Computed values

Formula; Space group; Theory; Remark; Heat of formation [eV atom⁻¹]; lab value
θ-Al2O3; C2/m; DFT (PBEsol); doubtful: it includes the strain energy of another functional's geometry; -3.05; Al2O3 (corundum, R-3c): formation enthalpy = -1675 kJ/mol, or -3.472 eV/atom